Formula  Space group  Theory  Result
orthorhombic ordered Mg0.25Hg0.75S0.5Se0.5  Fmm2  DFT (PBEsol)  VRH shear modulus G 14.70 GPa; Hill-averaged Young's modulus 40.42 GPa; polycrystalline Poisson's ratio ν (Hill average) 0.375; polycrystalline P-wave velocity 3.316 km s⁻¹; polycrystalline shear wave velocity 1.482 km s⁻¹; Debye temperature from elastic wave velocities 167.3 K
orthorhombic lutetium aluminum tantalum oxide (LuAlTa2O8)  Imm2  MACE-MPA-0 (machine-learned potential)  VRH shear modulus G 89.17 GPa; Hill-averaged Young's modulus 232.1 GPa; polycrystalline Poisson's ratio ν (Hill average) 0.301; polycrystalline P-wave velocity 6.223 km s⁻¹; polycrystalline shear wave velocity 3.319 km s⁻¹; Debye temperature from elastic wave velocities 484.5 K
triclinic magnesium beryllium copper fluoride (MgBeCu2F8)  P-1  DFT (PBEsol)  VRH shear modulus G 39.04 GPa; Hill-averaged Young's modulus 101.3 GPa; highest zone-center phonon frequency of the computed cell 608.7 cm⁻¹; largest on-site spin moment 0.764 Bohr magnetons; polycrystalline Poisson's ratio ν (Hill average) 0.298; polycrystalline P-wave velocity 5.668 km s⁻¹
hexagonal La-Ir-Al compound LaIr2Al3  P6/mmm  MACE-MPA-0 (machine-learned potential)  VRH shear modulus G 57.62 GPa; Hill-averaged Young's modulus 149.0 GPa; elastic stiffness coefficient c11 178.6 GPa; elastic stiffness coefficient c12 70.35 GPa; elastic stiffness coefficient c13 91.80 GPa; elastic stiffness coefficient c33 226.8 GPa
monoclinic Sc2Si2Se7  C2/m  MACE-MPA-0 (machine-learned potential)  VRH shear modulus G 18.95 GPa; Hill-averaged Young's modulus 49.62 GPa; polycrystalline Poisson's ratio ν (Hill average) 0.310; polycrystalline P-wave velocity 4.216 km s⁻¹; polycrystalline shear wave velocity 2.214 km s⁻¹; Debye temperature from elastic wave velocities 244.8 K
tetragonal Hf4CN2  I4/mmm  PET-OMat-S (machine-learned potential)  VRH shear modulus G 121.6 GPa; Hill-averaged Young's modulus 305.6 GPa; elastic stiffness coefficient c11 411.1 GPa; elastic stiffness coefficient c12 117.5 GPa; elastic stiffness coefficient c13 114.0 GPa; elastic stiffness coefficient c33 370.3 GPa
Ti6InGa  P-6m2  MACE-MPA-0 (machine-learned potential)  VRH shear modulus G 21.02 GPa; Hill-averaged Young's modulus 59.57 GPa; elastic stiffness coefficient c11 141.3 GPa; elastic stiffness coefficient c12 135.5 GPa; elastic stiffness coefficient c13 76.12 GPa; elastic stiffness coefficient c33 216.2 GPa
orthorhombic ordered Mg0.25Cd0.75S0.5Te0.5  Fmm2  MACE-MPA-0+D3(BJ) (machine-learned potential)  VRH shear modulus G 13.07 GPa; Hill-averaged Young's modulus 35.94 GPa; highest zone-center phonon frequency of the computed cell 317.3 cm⁻¹; polycrystalline Poisson's ratio ν (Hill average) 0.375; polycrystalline P-wave velocity 3.675 km s⁻¹; polycrystalline shear wave velocity 1.644 km s⁻¹
monoclinic copper silver oxide (CuAg2O)  C2/m  MACE-MPA-0 (machine-learned potential)  VRH shear modulus G 26.95 GPa; Hill-averaged Young's modulus 73.78 GPa; highest zone-center phonon frequency of the computed cell 392.0 cm⁻¹; energy relative to the composition-weighted average of Ag3O and Cu3O in their P-31m forms 4.937 meV atom⁻¹; polycrystalline Poisson's ratio ν (Hill average) 0.369; polycrystalline P-wave velocity 3.868 km s⁻¹
hexagonal Ta-Co compound Ta4Co3  P6/mmm  EAM (force field)  VRH shear modulus G 44.37 GPa; Hill-averaged Young's modulus 121.5 GPa; elastic stiffness coefficient c11 247.7 GPa; elastic stiffness coefficient c12 126.0 GPa; elastic stiffness coefficient c13 86.23 GPa; elastic stiffness coefficient c33 295.2 GPa
tetragonal ordered Ba0.25Ca0.75S  P4/mmm  DFT (PBEsol)  VRH shear modulus G 34.24 GPa; Hill-averaged Young's modulus 85.13 GPa; elastic stiffness coefficient c11 97.13 GPa; elastic stiffness coefficient c12 46.87 GPa; elastic stiffness coefficient c13 20.95 GPa
hexagonal yttrium palladium phosphide (YPdP)  P63/mmc  HSE06 hybrid DFT  VRH shear modulus G 51.12 GPa; Hill-averaged Young's modulus 134.6 GPa; elastic stiffness coefficient c11 225.9 GPa; elastic stiffness coefficient c12 117.1 GPa; elastic stiffness coefficient c13 72.82 GPa; elastic stiffness coefficient c33 156.5 GPa
tetragonal Ti-Cu compound TiCu2  P4/nmm  PET-MAD-S 1.6 (machine-learned potential)  VRH shear modulus G 52.45 GPa; Hill-averaged Young's modulus 138.3 GPa; elastic stiffness coefficient c11 155.2 GPa; elastic stiffness coefficient c12 122.6 GPa; elastic stiffness coefficient c13 104.5 GPa; elastic stiffness coefficient c33 169.6 GPa
rhombohedral ordered In0.8Ga0.2P0.2As0.8  R3m  PET-OMat-S (machine-learned potential)  VRH shear modulus G 27.94 GPa; Hill-averaged Young's modulus 71.17 GPa; elastic stiffness coefficient c11 93.39 GPa; elastic stiffness coefficient c12 33.01 GPa; elastic stiffness coefficient c13 28.66 GPa; elastic stiffness coefficient c33 104.4 GPa
rhombohedral lead silicide (Pb3Si5)  R3m  MACE-MPA-0 (machine-learned potential)  VRH shear modulus G 20.97 GPa; Hill-averaged Young's modulus 56.28 GPa; elastic stiffness coefficient c11 85.82 GPa; elastic stiffness coefficient c12 43.17 GPa; elastic stiffness coefficient c13 44.23 GPa; elastic stiffness coefficient c33 101.6 GPa
tetragonal ordered In0.25Ga0.5Al0.25Sb  I-4  DFT (PBEsol)  VRH shear modulus G 27.66 GPa; Hill-averaged Young's modulus 70.04 GPa; elastic stiffness coefficient c11 75.90 GPa; elastic stiffness coefficient c12 37.21 GPa; elastic stiffness coefficient c13 37.02 GPa
hexagonal lanthanum palladium nickel antimonide (La2PdNiSb2)  P-6m2  PET-OMat-S (machine-learned potential)  VRH shear modulus G 29.06 GPa; Hill-averaged Young's modulus 77.48 GPa; elastic stiffness coefficient c11 136.8 GPa; elastic stiffness coefficient c12 85.38 GPa; elastic stiffness coefficient c13 54.27 GPa; elastic stiffness coefficient c33 81.05 GPa
cubic Cd-Pt-Sn compound CdPtSn  F-43m  PET-MAD-S 1.6 (machine-learned potential)  VRH shear modulus G 19.53 GPa; Hill-averaged Young's modulus 54.94 GPa; elastic stiffness coefficient c11 125.8 GPa; elastic stiffness coefficient c12 84.03 GPa; elastic stiffness coefficient c44 18.67 GPa; polycrystalline Poisson's ratio ν (Hill average) 0.406
orthorhombic La-Lu-Ni-Cu compound LaLuNiCu  Amm2  PET-OMat-S (machine-learned potential)  VRH shear modulus G 21.02 GPa; Hill-averaged Young's modulus 56.63 GPa; polycrystalline Poisson's ratio ν (Hill average) 0.347; polycrystalline P-wave velocity 3.272 km s⁻¹; polycrystalline shear wave velocity 1.585 km s⁻¹; Debye temperature from elastic wave velocities 190.3 K
trigonal BeHg5Se4Te2  P3m1  PET-OMAD-S (machine-learned potential)  VRH shear modulus G 9.78 GPa; Hill-averaged Young's modulus 27.47 GPa; elastic stiffness coefficient c11 53.75 GPa; elastic stiffness coefficient c12 43.28 GPa; elastic stiffness coefficient c13 38.30 GPa; elastic stiffness coefficient c33 91.24 GPa
tetragonal ordered CdS0.2Te0.8  I-4m2  r2SCAN meta-GGA  VRH shear modulus G 14.36 GPa; Hill-averaged Young's modulus 38.85 GPa; elastic stiffness coefficient c11 68.68 GPa; elastic stiffness coefficient c12 26.86 GPa; elastic stiffness coefficient c13 37.95 GPa
YNiSiN  P4/nmm  SevenNet-l3i5 (machine-learned potential)  VRH shear modulus G 39.54 GPa; Hill-averaged Young's modulus 108.9 GPa; elastic stiffness coefficient c11 162.7 GPa; elastic stiffness coefficient c12 113.6 GPa; elastic stiffness coefficient c13 136.7 GPa; elastic stiffness coefficient c33 321.3 GPa
tetragonal ordered Hf0.5Zr1.5Pd  P4mm  PET-OMAD-S (machine-learned potential)  VRH shear modulus G 37.51 GPa; Hill-averaged Young's modulus 102.2 GPa; elastic stiffness coefficient c11 179.8 GPa; elastic stiffness coefficient c12 91.85 GPa; elastic stiffness coefficient c13 116.7 GPa; elastic stiffness coefficient c33 124.3 GPa
orthorhombic ordered KLi2As0.5Sb0.5  Pmm2  PET-MAD-S 1.6 (machine-learned potential)  VRH shear modulus G 14.82 GPa; Hill-averaged Young's modulus 35.98 GPa; polycrystalline Poisson's ratio ν (Hill average) 0.214; polycrystalline P-wave velocity 4.034 km s⁻¹; polycrystalline shear wave velocity 2.433 km s⁻¹; Debye temperature from elastic wave velocities 273.5 K